formula & space group & system & theory & remark & result \\
\hline
amorphous In-Ga oxide (In:Ga = 1:5) & - & O atom (bonded to 1 In and 2 Ga at 1.85 to 2.11 Å), defect-free, quenched sample 5 & r²SCAN with semicore states & such values missed their lab check; a learned potential made the glass & quadrupole coupling C_Q of ¹⁷O 4.88 MHz \\
TiSi2 & Cmcm & In on Si's site, the lowest of the inequivalent sites, rich limits set by the pure elements or spontaneous vacancies, ignoring other compounds & PBEsol on r²SCAN geometries & not checked against measurements & solution energy (Ti-rich, In from bulk In) 0.43 eV; solution energy (Si-rich, In from bulk In) 1.44 eV \\
carbon on the oxygen site with added fluorine near the interface of a-SiO$_{2}$ on a-InGaZnO$_{4}$ & - & a-InGaZnO$_{4}$ side of interface 1, d = 4.0 Å & TASK & one site in one model; the glass itself may hold the carrier; includes a wider rearrangement of the stack; an unsure charge correction; the same calculation in HSE06 missed its lab check & transition level above valence band of amorphous InGaZnO4 (+5/+3) 2.31 eV \\
perovskite-type BaZrO$_{3}$ co-doped on the O sublattice with 1 N and 1 F per 8 formula units & - & minimum-energy configuration among those tried, full stress relaxation, space group 25, pseudocubic axes a ≤ b ≤ c & PBEsol on r²SCAN+rVV10 geometries & not checked against measurements; its symmetry isn't settled & mean Born effective charge of Ba along a 2.73 e; mean Born effective charge of Ba along b 2.75 e; mean Born effective charge of Ba along c 2.75 e; mean Born effective charge of Zr along a 6.00 e; mean Born effective charge of Zr along b 6.00 e; mean Born effective charge of Zr along c 5.86 e \\
ferroelectric orthorhombic hafnia & - & scandium at the hafnium position (Sc$_{\mathrm{Hf}}$), charge 0, spin 1/2, about C1 symmetry, nucleus: O with 1 Sc at 2.16 Å and 2 Hf at 2.24 to 2.25 Å, with the most spin & r²SCAN on HSE06 geometries & a lower, rearranged state exists; the electron may be partly the host's own & quadrupole coupling eQVzz/h of ¹⁷O -11.9 MHz; net spin on the atom (in its Voronoi cell) 0.715 electrons \\
(La, Ga) co-substituted perovskite BaTiO$_{3}$ (2 La on Ba sites and 2 Ga on Ti sites per 8 formula units) & - & single SQS, zero stress, space group Cm, pseudocubic a ≤ b ≤ c & LDA & the same calculation in r2SCAN+rVV10 missed its lab check; the cell is polar, so this may be a frozen ferroelectric's response & soft-mode frequency along a 58 cm-1; soft-mode frequency along b 99 cm-1; soft-mode frequency along c 99 cm-1; soft-mode share of the ionic permittivity along a 0.79; soft-mode share of the ionic permittivity along b 0.11; soft-mode share of the ionic permittivity along c 0.11 \\
ligand-exchange pathway from NbHCl$_{4}$ + BH$_{3}$ to NbH$_{2}$Cl$_{3}$ + BH$_{2}$Cl in the gas phase & - & - & ωB97X-D3(BJ) & - & Nb-H distance (new bond in the first product) 1.72 Å; Nb-H Mayer bond order (new bond in the first product) 0.94; Hirshfeld charge on the Nb in the first product 0.67 e \\
an extra Sn atom in amorphous Ta2O5 & - & charge +4, Fermi level at mid-gap, mean over cells' lowest sites & HSE06 on r²SCAN geometries & not checked against measurements; a learned potential made the glass & solution energy (against a free Sn atom) -4.30 eV \\
Si$_{2}$CN$_{4}$ (silicon carbodiimide nitride) & Aea2, No. 41 & ruthenium at the carbon position (Ru$_{\mathrm{C}}$) & r²SCAN with HSE06 band edges & less sure for a partly filled d or f shell; the carriers may be the host's own; a charge may not be stable; the host's gap may be too narrow & transition level above valence band (+2/+1) 0.35 eV; transition level below conduction band (+2/+1) 5.42 eV; transition level above valence band (-1/-2) 4.26 eV; transition level below conduction band (-1/-2) 1.52 eV \\
a-InZnO (In:Zn = 1:5) & - & O atom (neighbours Zn at 2.00 Å (which has 4 O), Zn at 2.11 Å (4 O), In at 2.15 Å (6 O), In at 2.21 Å (5 O)), pristine, quenched model 5, 1 eV broadening, energies calibrated against the measured ZnO peak & r²SCAN with a full core hole & not checked against measurements; a learned potential made the glass & peak cross-section of the O K-edge absorption (1st of 3 peaks) 0.77 Mb; peak cross-section of the O K-edge absorption (2nd of 3 peaks) 0.68 Mb; peak cross-section of the O K-edge absorption (3rd of 3 peaks) 1.08 Mb \\
reaction Mo((CH3)3CN)2Cl2* → Mo((CH3)3CN)2Cl* + Cl* on Mo(110) precovered with 3.4 C2H5 per nm² & - & slab area 1.75 × 10⁻¹⁴ cm² per cell & r²SCAN+rVV10//rev-vdW-DF2 & the same calculation in rev-vdW-DF2 missed its lab check on clean surfaces' barriers; the saddle has no imaginary mode on a rigid slab & energy of the transition state relative to the gas-phase reactant -4.45 eV \\
wurtzite GaN & P63mc & F on N's site next to Fe on Ga's site, charge +1, spin 2, about Cs symmetry, nucleus: Ga with 4 N at 1.94 to 1.95 Å, 3.01 Å from the atom with the most spin, mean of 2 alike & PBEsol on HSE06 geometries & - & quadrupole coupling eQVzz/h of ⁶⁹Ga -2.76 MHz; net spin on the atom (in its Voronoi cell) 0.012 electrons \\
an O vacancy near the interface of amorphous SiO2 on β-Ga2O3(-201) & - & 1.0 Å into the β-Ga2O3 from interface 1, at a site bonded to 3 Ga & HSE06 & one site in one model; this method missed its lab check & transition level above valence band of β-Ga2O3 (+2/0) 2.45 eV; transition level below conduction band of β-Ga2O3 (+2/0) 1.74 eV; transition level above valence band of amorphous SiO2 (+2/0) 3.31 eV; transition level below conduction band of amorphous SiO2 (+2/0) 4.16 eV \\
Nb$_{2}$N (diniobium nitride) & P$\bar{3}$1m, No. 162 & indium at the nitrogen position (In$_{\mathrm{N}}$), most stable of the symmetry-inequivalent sites & optB86b-vdW on r²SCAN geometries & not checked against measurements & solution energy (against bulk In and N2) 9.53 eV \\
bare θ-TaN(0001), ending in Ta & - & ordered monolayer of the thiol C6H6S (R-SH → RS* + ½ H2, R = phenyl), 3.36 molecules/nm², 1 per cell & optB88-vdW on rev-vdW-DF2 geometries & not checked against measurements; noisy by about 0.05 eV & work function of the uncoated surface 5.26 eV \\
amorphous Ga-Zn oxide (Ga:Zn = 1:1) & - & Ga atom (bonded to 5 O at 1.86 to 2.08 Å), defect-free, quenched sample 4 & r²SCAN with semicore states & such values missed their lab check; a learned potential made the glass & quadrupole coupling C_Q of ⁷¹Ga 7.4 MHz \\